* layered hexagonal polymorph of Al0.67Sc0.33N (kept unbuckled) containing 8.33% calcium in its cation sublattice and 8.33% oxygen in its anion sublattice, cell and ions relaxed to zero stress, single Al28Sc16Ca4N44O4 SQS cell: HSE06 on r2SCAN+rVV10 geometries (remark: this method missed its lab check) computed band gap (counting any defect levels) 2.7 eV
* oxygen-deficient, aluminum-doped HfO2 in the polar Pca21 structure (compensating vacancies on 3.12% of O sites, dopants on 12.5% of cation sites and filling adjacent cation layers one by one along the c axis), shift-across path via Pbcm (O crosses the cation planes), homogeneous reversal, Hf28Al4O62 cell, zero stress: HSE06 on r2SCAN+rVV10 geometries computed band gap (at the transition state) 5.3 eV
* sphalerite-structure Zn0.67Mg0.33O:Sr (8.33 at.% of cations), cell and ions relaxed to zero stress, single Zn28Mg16Sr4O48 SQS cell: HSE06 on r2SCAN+rVV10 geometries (remark: this method missed its lab check) computed band gap (counting any defect levels) 3.3 eV
* tetragonal P42/nmc ZrO2 with C substituting 3.12% of the cations, cell and ions relaxed to zero stress, single Zr31CO64 SQS cell: LDA (remark: not checked against measurements) computed band gap (counting any defect levels) 3.9 eV
* perovskite cell of 8 SrTiO3 units with 1 of its titanium atoms replaced by silicon, fully relaxed, space group R-3: r2SCAN+rVV10 (remark: not checked against measurements) computed band gap 2.2 eV
* antipolar orthorhombic (Pbca) HfO2 with Yb on 12.5% of the cation sites and compensating vacancies on 3.12% of the O sites, stress-free, one quasi-random Hf28Yb4O62 cell: HSE06 on r2SCAN+rVV10 geometries (remark: not checked against measurements; 4f levels left out) computed band gap (counting any defect levels) 5.5 eV
* Mg-doped monoclinic Hf0.5Zr0.5O2 (P21/c) with Mg on 9.38% of cation sites and charge-compensating vacancies on 4.69% of O sites, cell and ions relaxed to zero stress, single Zr15Hf14Mg3O61 SQS cell: HSE06 (remark: not checked against measurements) computed band gap (counting any defect levels) 5.3 eV
* wurtzite AlN co-doped with Mg (16.7% of cation sites) and Ti (16.7% of cation sites), (0001) film, in-plane biaxial strain -3%, a single quasi-random Al32Mg8Ti8N48 configuration: HSE06 on r2SCAN+rVV10 geometries (remark: this method missed its lab check) computed band gap (counting any defect levels) 2.6 eV
* Si:Hf0.5Zr0.5O2, monoclinic P21/c, with Si on 6.25% of cation sites and uncompensated V_O on 3.12% of O sites, cell and ions relaxed to zero stress, single Hf15Zr15Si2O62 SQS cell: HSE06 on r2SCAN+rVV10 geometries (remark: not checked against measurements) computed band gap (counting any defect levels) 2.1 eV
* perovskite-structured CaZrO3, (110) epilayer, -2% equibiaxial strain, Pnma: DD-PBE0 on r2SCAN+rVV10 geometries (remark: not checked against measurements) computed band gap 6.1 eV
* Be-doped wurtzite ZnO with Be on 41.7% of cation sites, cell and ions relaxed to zero stress, single Zn28Be20O48 SQS cell: HSE06 on r2SCAN+rVV10 geometries (remark: this method missed its lab check) computed band gap (counting any defect levels) 4.0 eV
* P42/nmc-phase ZrO2 whose cation sites are 6.25% Gd and whose O sites are 1.56% vacant, the vacancies compensating the dopant, coherent with the (111) plane of the polar phase at +3% biaxial strain, in its own most stable orientation, one SQS supercell (Zr30Gd2O63): PBEsol (remark: not checked against measurements; the tetragonal cell is distorted, and is tetragonal only on average; 4f levels left out) computed band gap (counting any defect levels) 3.9 eV
* antipolar Pbca-HfO2 with 6.25% of the host cations replaced by carbon, cell and ions relaxed to zero stress, single Hf30C2O64 SQS cell: PBEsol (remark: not checked against measurements) computed band gap (counting any defect levels) 3.8 eV
* perovskite-structured KTaO3, (001) film at +1% biaxial strain, space group Amm2: PBEsol (remark: not checked against measurements) computed band gap 2.2 eV
* La,Mo co-doped antipolar orthorhombic Pbca HfO2 with 12.5% La and 6.25% Mo on the cation sites, cell and ions relaxed to zero stress, single Hf26La4Mo2O64 SQS cell: HSE06 on r2SCAN+rVV10 geometries (remark: not checked against measurements) computed band gap (counting any defect levels) 3.0 eV
* polar orthorhombic Hf0.5Zr0.5O2 (space group 29) with cation-site Mg at 3.12% and compensating O vacancies on 1.56% of the O sublattice, coherent with the (111) plane of the polar phase at +2% biaxial strain, in its own most stable orientation, one SQS supercell (Zr16Hf15MgO63): LDA (remark: not checked against measurements) computed band gap (counting any defect levels) 3.6 eV
* Gd-doped monoclinic ZrO2 (P21/c) with Gd on 12.5% of cation sites and charge-compensating vacancies on 3.12% of O sites, cell and ions relaxed to zero stress, single Zr28Gd4O62 SQS cell: HSE06 on r2SCAN+rVV10 geometries (remark: not checked against measurements; 4f levels left out) computed band gap (counting any defect levels) 5.1 eV
* layered hexagonal (held flat) ZnO with Mg on 75% of the cation sites, stress-free, one quasi-random Mg36Zn12O48 cell: HSE06 on r2SCAN+rVV10 geometries (remark: this method missed its lab check) computed band gap (counting any defect levels) 4.0 eV
* rock salt Al0.75Sc0.25N with Zn on 18.8% of the cation sites and compensating vacancies on 6.25% of the N sites, stress-free, one quasi-random Al27Sc12Zn9N45 cell: HSE06 on r2SCAN+rVV10 geometries (remark: this method missed its lab check) computed band gap (counting any defect levels) 2.0 eV
* rutile TiO2 with 2 Al for Ti and 1 O vacancy in 16 formula units, lowest arrangement found, (101) film at -1% biaxial strain, space group P1: DD-PBE0 on r2SCAN+rVV10 geometries (remark: not checked against measurements; the rutile cell can't hold a distortion that may lower it; for one orientation of the dopants) computed band gap 3.3 eV
* wurtzite MgO with 3 Be for Mg in 16 formula units, P1, one SQS, σij = 0: HSE06 on r2SCAN+rVV10 geometries (remark: not checked against measurements; the wurtzite cell's phonons weren't tested) computed band gap 5.0 eV
* t-phase (P42/nmc) ZrO2 with Si dopants on 6.25% of cation sites filling adjacent cation planes in turn, planes normal to b in the polar phase, Zr30Si2O64 periodic cell, no epitaxial constraint, relaxed lattice: LDA (remark: not checked against measurements) computed band gap (counting any defect levels) 4.1 eV
* rhombohedral-stacked MoSe2 bilayer in the AbA BcB configuration, at 8 GPa vertical pressure, sites listed from the bottom up, capitals for anions: rev-vdW-DF2 (remark: not checked against measurements) computed band gap 0.7 eV
* monoclinic P21/c Hf0.5Zr0.5O2 doped with 37.5% Ti on the cation sites, cell and ions relaxed to zero stress, single Ti12Hf10Zr10O64 SQS cell: HSE06 (remark: not checked against measurements) computed band gap (counting any defect levels) 4.5 eV
* (001)-stacked superlattice of perovskite-structured SrTiO3 and LaAlO3, periodic 3/1 stack of cation planes, vanishing stress tensor, sp. gr. P4bm: DD-PBE0 on r2SCAN+rVV10 geometries (remark: not checked against measurements) computed band gap 3.5 eV
* w-AlN with 8.33% P on the anion sublattice, Al48P4N44 periodic cell, no epitaxial constraint, relaxed lattice: PBEsol (remark: the same calculation in HSE06 missed its lab check) computed band gap (counting any defect levels) 3.3 eV
* layered hexagonal AlN doped with 16.7 cat% Lu, held flat, Al40Lu8N48 SQS supercell, one configuration, coherent with wurtzite (0001) at -3% biaxial strain: HSE06 on r2SCAN+rVV10 geometries (remark: this method missed its lab check) computed band gap (counting any defect levels) 4.0 eV
* polar orthorhombic (Pca21) ZrO2 with Ge on 6.25% of the cation sites and uncompensated vacancies on 1.56% of the O sites, stress-free, one quasi-random Zr30Ge2O63 cell: HSE06 on r2SCAN+rVV10 geometries (remark: not checked against measurements) computed band gap (counting any defect levels) 3.7 eV
* vacancy-compensated Y-doped Hf0.5Zr0.5O2 in the antipolar Pbca structure, 6.25% Y on cation sites, 1.56% V_O on O sites, cell and ions relaxed to zero stress, single Hf15Zr15Y2O63 SQS cell: LDA (remark: not checked against measurements) computed band gap (counting any defect levels) 3.5 eV
* polar orthorhombic Hf0.5Zr0.5O2 (space group 29) with cation-site Er at 18.8% and compensating O vacancies on 4.69% of the O sublattice, cell and ions relaxed to zero stress, single Hf13Zr13Er6O61 SQS cell: r2SCAN (remark: not checked against measurements; the polar phase is strongly distorted; a more distorted form of the stress-free polar phase is lower; 4f levels left out) computed band gap (counting any defect levels) 4.3 eV
* La-doped wurtzite AlN (25% of cations replaced), dopants in full columns along [0001], Al36La12N48 periodic cell, no epitaxial constraint, relaxed lattice: r2SCAN+rVV10 (remark: the same calculation in HSE06 missed its lab check) computed band gap (counting any defect levels) 2.4 eV
* Pbcn-phase HfO2 with Ga substituting 18.8% of the cations, compensated by O vacancies at 4.69% of O sites, cell and ions relaxed to zero stress, single Hf26Ga6O61 SQS cell: HSE06 on r2SCAN+rVV10 geometries (remark: not checked against measurements) computed band gap (counting any defect levels) 5.2 eV